DFT results

Formula; Space group; System; Theory; Remark; Result
La2Mn2CGe2; No. 12; Va_{Ge}×, 28-atom cell, chemical potentials of the pure elements; r²SCAN-L; doubtful: it includes the strain energy of another functional's geometry; defect formation energy 1.22 eV
HfTi3Mn2; No. 123; -; r²SCAN; -; mean atomic volume 15.3 Å³ per atom
L12 TiPd3; -; Ta_{Ti}, site fraction 1/8; optB88-vdW; doubtful; DOS near EF (about ±0.4 eV) 1.074 states/eV per atom
In4AlAs5 (100) surface; No. 82; 9.5 Å thick film; MACE-MPA-0+D3(BJ) (machine-learned potential); -; E_surf 0.88 J/m²
Ru3CoAl4 (100) surface; No. 139; 10.4 Å thick film; r²SCAN+rVV10; -; DOS near EF (about ±0.2 eV) 0.778 states/eV per atom
ScTiNi2 (110) surface; No. 123; 8.5 Å thick film; r²SCAN; -; DOS near EF (about ±0.2 eV) 0.791 states/eV per atom
RhAg3Zn4 (110) surface; No. 123; 8.6 Å thick film; r²SCAN; -; E_surf 1.23 J/m²
IrIn3 (100) surface; No. 62; 7.5 Å thick film; HSE; -; DOS near EF (about ±0.4 eV) 0.372 states/eV per atom
KGeTe3; P-1; -; HSE; doubtful; mh* (harmonic average over directions) 0.677 m_e
Cd4HgSTe4; No. 160; -; PET-OMAD-S (machine-learned potential); -; "Hill shear modulus 13.58 GPa; modulus of elasticity (Hill average) 36.82 GPa; elastic modulus C11 64.16 GPa; elastic modulus C12 32.37 GPa; elastic modulus C13 29.66 GPa; elastic modulus C33 72.21 GPa"
IrCoNi4Al6; No. 42; Ga_{Al} (next to 6 Al, 2 Co, 2 Ir and 4 Ni), site fraction 1/12; HSE; -; DOS near EF (about ±0.4 eV) 0.310 states/eV per atom
InSiTe3; P-31m; sheet, 2 layers; rev-vdW-DF2; -; calculated Eg (direct) 0.576 eV
WC-type zirconium monotelluride; -; Pb_{Zr}, site fraction 1/18; rMS-RPBEl; -; DOS near EF (about ±0.4 eV) 0.343 states/eV per atom
double perovskite Ba2LiOsO6; -; S_{O}, doped with 4.17% sulfur; AM05; -; DOS near EF (about ±0.4 eV) 0.495 states/eV per atom
MgAcReO6 (11-20) surface; No. 149; 5.2 Å thick film; HSEsol; -; conduction band minimum below the vacuum level 4.40 eV
Ta5Rh4Pt (110) surface; No. 123; 4.0 Å thick film; GGA-PBEsol; -; WF 4.25 eV
β-RbCO2 (010) surface; -; 16.9 Å thick film; HSE; -; calculated band gap 0.00 eV
GaAlSeS; No. 164; sheet, 4-layer-thick film; HSE06+D3; -; cleaving energy 0.19 J/m²
Pd2CuSn; No. 123; Va_{Sn}×, 32-atom cell, chemical potentials of the pure elements; r²SCAN; -; defect formation energy 1.53 eV
Ga8N3P3Sb2; No. 8; -; r²SCAN+rVV10; doubtful: it includes the strain energy of another functional's geometry; formation energy from the elements -0.16 eV/atom
SrRh2Sn2; P4/nmm; (100) surface, 4.5 Å film; GGA-PBEsol; -; DOS near EF (about ±0.2 eV) 0.514 states/eV per atom
Sb3As5Te6; Pm; -; PBEsol+D3(BJ); doubtful: it includes the strain energy of another functional's geometry; formation energy from the elements 0.05 eV/atom
VRh4Pt4 (110) surface; No. 139; 17.3 Å thick film; r²SCAN+SOC; doubtful: it includes the strain energy of another functional's geometry; E_surf 2.10 J/m²
gamma-TiCu; P4/nmm; Ta substituting for Ti, 1 in 16; r²SCAN+rVV10; -; substitutional energy 0.32 eV